First-principles data

| Crystal | System | Functional | Remark | Energy splitting of the two highest occupied bands at K [meV] | Atom-averaged electrostatic potential of the upper layer minus that of the lower layer [mV] |
|---|---|---|---|---|---|
| SeWS/SWSe bilayer of Janus WSSe in the AbA BcB configuration | vertical pressure Pz = 4 GPa, site labels in bottom-up order, uppercase anions | HSE06 on r2SCAN+rVV10 geometries | not checked against measurements | 123 | -111.5 |